tetragonal ordered In0.75Ga0.25P in P-4m2, no. 115, (114) surface plane by r2SCAN+rVV10 => surface energy 0.9 J/m2
tetragonal ZrZn2Al in P4/mmm, no. 123, (221) surface plane by GGA-PBEsol => work function 4.2 eV
tetragonal trilead tetraoxide, neutral Pb vacancy, Pb-rich by r²SCAN => defect formation energy 5.3 eV
rhombohedral Ru5Os3PdPt in R3m, no. 160 by r²SCAN => net moment 0.0 μB/atom
tetragonal SrNdGaO4 in I4mm, no. 107 by r²SCAN => density 6.68 g/cm³
triclinic Hf9TiSnO21 in P-1, no. 2 by r²SCAN => energy of formation -3.6 eV/atom
orthorhombic CsRbGdLuO4 in Pmma, no. 51 by r2SCAN+rVV10 => net moment 0.0 μB/atom
hexagonal Sc2CS in P6_3/mmc, no. 194 by r²SCAN => volume 15 Å³/atom
CaBe2As2 in I4/mmm, (103) surface by r2SCAN+rVV10 => surface energy 0.6 J/m2
K2NiF4-type Sr2VO4 by r²SCAN (remark: the magnetic order is undecided) => net moment 0.1 μB/atom
Nb2S3 in P-31m by GGA-PBEsol => volume 17 Å³/atom
orthorhombic LiSrOF in Pnma, no. 62 by r²SCAN => energy of formation -3.0 eV/atom
Ni7Be5 in P-3m1 by r²SCAN => volume 9 Å³/atom
tetragonal RbCaAs in P4/nmm, no. 129 by HSE06+D3 => calculated least direct gap 2.48 eV, calculated band gap with spin-orbit coupling 2.31 eV, density 3.39 g/cm³, energy above competing phases -67 meV/atom
monoclinic NaAgGa2O4 in P2_1, no. 4, (201) surface plane by r²SCAN => surface energy 1.1 J/m2
Hf2SnN MAX phase in P6_3/mmc, no. 194, (10-11) surface plane by r²SCAN => work function 3.7 eV